InO<sub>3</sub>Sn (P-31m, trigonal); DFT (r2SCAN); density 5.47 g/cm3; decomposition energy (negative if stable) 77 meV/atom; E<sub>coh</sub> 4.53 eV atom⁻¹
BeO<sub>3</sub>Sr<sub>2</sub> (C2/c, monoclinic); DFT (r2SCAN); density 4.38 g/cm3; decomposition energy (negative if stable) 83 meV/atom; E<sub>coh</sub> 5.55 eV atom⁻¹
FeMgMn (Amm2, orthorhombic); DFT (r2SCAN); density 4.86 g/cm3; decomposition energy (negative if stable) 135 meV/atom; E<sub>coh</sub> 3.07 eV atom⁻¹; total DOS at the Fermi energy 0.48 per eV per atom
BiSc<sub>2</sub>Te (R-3m, rhombohedral); r2SCAN+rVV10; density 6.81 g/cm3; decomposition energy (negative if stable) 41 meV/atom; E<sub>coh</sub> 4.46 eV atom⁻¹; total DOS at the Fermi energy 0.54 per eV per atom
SrLaCuSi3 (Cmmm); DFT (r2SCAN); density 4.73 g/cm3; decomposition energy (negative if stable) 18 meV/atom; E<sub>coh</sub> 4.60 eV atom⁻¹; total DOS at the Fermi energy 0.41 per eV per atom
AsS<sub>3</sub>Sc<sub>4</sub> (Cmmm, orthorhombic); DFT (r2SCAN); density 3.96 g/cm3; decomposition energy (negative if stable) 12 meV/atom; E<sub>coh</sub> 5.47 eV atom⁻¹; total DOS at the Fermi energy 0.46 per eV per atom
CaYZn<sub>10</sub> (Pmmm, orthorhombic); DFT (r2SCAN); density 6.46 g/cm3; decomposition energy (negative if stable) -5 meV/atom; E<sub>coh</sub> 2.05 eV atom⁻¹; total DOS at the Fermi energy 0.30 per eV per atom
CuIIn<sub>2</sub>Se<sub>3</sub> (Cm, monoclinic); DFT (r2SCAN); density 5.37 g/cm3; decomposition energy (negative if stable) 26 meV/atom; E<sub>coh</sub> 3.09 eV atom⁻¹
BiIn<sub>2</sub>P (I-42d, tetragonal); hybrid DFT (HSE06); density 6.22 g/cm3; decomposition energy (negative if stable) 45 meV/atom
MnNd<sub>2</sub>NiO<sub>6</sub> double perovskite; r2SCAN+U; density 7.23 g/cm3; decomposition energy (negative if stable) -49 meV/atom
Mg2InSbO6 (R3); DFT (r2SCAN); density 5.65 g/cm3; decomposition energy (negative if stable) -3 meV/atom; E<sub>coh</sub> 4.79 eV atom⁻¹ [observed: Mg2InSbO6 (rhombohedral Mg3TeO6 type, R-3): density = 5.43 g/cm³ (X-ray density)]
Cs<sub>2</sub>F<sub>5</sub>Mn (P4/mmm, tetragonal); DFT (r2SCAN); density 3.94 g/cm3; decomposition energy (negative if stable) -33 meV/atom
CoRu<sub>2</sub>S<sub>4</sub> (R3m, rhombohedral); DFT (r2SCAN); density 5.66 g/cm3; decomposition energy (negative if stable) 115 meV/atom; E<sub>coh</sub> 4.65 eV atom⁻¹; total DOS at the Fermi energy 0.13 per eV per atom
Cu<sub>2</sub>O<sub>8</sub>Sr<sub>5</sub> (I4/mmm, tetragonal); r2SCAN+U; density 5.42 g/cm3; decomposition energy (negative if stable) 39 meV/atom
Ti3Ga3C (Fd-3m); DFT (r2SCAN); density 6.17 g/cm3; decomposition energy (negative if stable) 118 meV/atom; E<sub>coh</sub> 4.89 eV atom⁻¹; total DOS at the Fermi energy 0.52 per eV per atom
Ba<sub>10</sub>O<sub>3</sub>Sb<sub>4</sub> (I4/mmm, tetragonal); DFT (r2SCAN); density 5.54 g/cm3; decomposition energy (negative if stable) 37 meV/atom; E<sub>coh</sub> 4.07 eV atom⁻¹; total DOS at the Fermi energy 0.42 per eV per atom
Bi<sub>3</sub>Ni<sub>2</sub> (P6<sub>3</sub>/mmc, hexagonal); DFT (r2SCAN); density 10.97 g/cm3; E<sub>coh</sub> 3.20 eV atom⁻¹; total DOS at the Fermi energy 0.37 per eV per atom
Ag<sub>3</sub>AlSr<sub>2</sub> (Cm, monoclinic); DFT (r2SCAN); density 5.74 g/cm3; decomposition energy (negative if stable) 20 meV/atom; E<sub>coh</sub> 2.90 eV atom⁻¹; total DOS at the Fermi energy 0.62 per eV per atom
Sc3ZnC (Imma); DFT (r2SCAN); density 3.94 g/cm3; decomposition energy (negative if stable) -17 meV/atom; E<sub>coh</sub> 4.76 eV atom⁻¹; total DOS at the Fermi energy 0.85 per eV per atom
CuSc<sub>2</sub>Se<sub>4</sub> (Fd-3m, cubic); r2SCAN+rVV10; density 4.90 g/cm3; decomposition energy (negative if stable) 51 meV/atom; E<sub>coh</sub> 4.74 eV atom⁻¹; total DOS at the Fermi energy 0.38 per eV per atom
Li<sub>2</sub>Se<sub>3</sub>Sn (Cc, monoclinic); DFT (r2SCAN); density 3.97 g/cm3; decomposition energy (negative if stable) -17 meV/atom; E<sub>coh</sub> 3.30 eV atom⁻¹ [observed: Li2Se3Sn (monoclinic): density = 4.078 g/cm³ (single crystal, calculated from X-ray cell)]
N<sub>5</sub>Ti<sub>4</sub> (I4/m, tetragonal); DFT (r2SCAN); density 4.74 g/cm3; decomposition energy (negative if stable) 43 meV/atom; E<sub>coh</sub> 6.46 eV atom⁻¹; total DOS at the Fermi energy 0.22 per eV per atom
In<sub>2</sub>S<sub>8</sub>Zn<sub>5</sub> (I-4m2, tetragonal); DFT (r2SCAN); density 4.16 g/cm3; decomposition energy (negative if stable) 27 meV/atom; E<sub>coh</sub> 3.27 eV atom⁻¹
SrPd3Bi2 (C2/m); r2SCAN+rVV10; density 10.22 g/cm3; decomposition energy (negative if stable) 4 meV/atom; E<sub>coh</sub> 3.95 eV atom⁻¹; total DOS at the Fermi energy 0.44 per eV per atom
Co2Si3 (Pcca); DFT (r2SCAN); density 5.73 g/cm3; decomposition energy (negative if stable) 243 meV/atom; E<sub>coh</sub> 4.88 eV atom⁻¹; total DOS at the Fermi energy 0.44 per eV per atom
calcite (calcium carbonate); DFT (r2SCAN); density 2.71 g/cm3; decomposition energy (negative if stable) -223 meV/atom; E<sub>coh</sub> 6.08 eV atom⁻¹ [observed: density = 2.7 g/cm³ (calcite), cohesive energy = 2850 kJ/mol (standard enthalpy of atomisation)]
Al<sub>3</sub>As<sub>4</sub>Ga (P-43m, cubic); DFT (r2SCAN); density 4.10 g/cm3; decomposition energy (negative if stable) 3 meV/atom; E<sub>coh</sub> 3.71 eV atom⁻¹
Bi<sub>3</sub>Ca<sub>7</sub>O<sub>2</sub> (Cmmm, orthorhombic); r2SCAN+rVV10; density 5.30 g/cm3; decomposition energy (negative if stable) 114 meV/atom; E<sub>coh</sub> 4.10 eV atom⁻¹; total DOS at the Fermi energy 0.32 per eV per atom
BiO<sub>4</sub>Y (P2/c, monoclinic); DFT (r2SCAN); density 7.61 g/cm3; decomposition energy (negative if stable) -7 meV/atom; E<sub>coh</sub> 5.14 eV atom⁻¹
WC-type tantalum nitride; DFT (r2SCAN); density 15.03 g/cm3; decomposition energy (negative if stable) 20 meV/atom; E<sub>coh</sub> 7.67 eV atom⁻¹; total DOS at the Fermi energy 0.03 per eV per atom [observed: TaN (hexagonal): density = 14.34 g/cm³ (X-ray); TaN (hexagonal, P-62m): cohesive energy = 7.8 eV per atom (atomization enthalpy at 298 K, thermochemical cycle)]
Si2BAs (I-42d); DFT (r2SCAN); density 3.63 g/cm3; decomposition energy (negative if stable) 20 meV/atom; E<sub>coh</sub> 4.69 eV atom⁻¹
O<sub>5</sub>RaSi<sub>2</sub> (C2/c, monoclinic); DFT (r2SCAN); density 4.71 g/cm3; decomposition energy (negative if stable) -6 meV/atom; E<sub>coh</sub> 6.27 eV atom⁻¹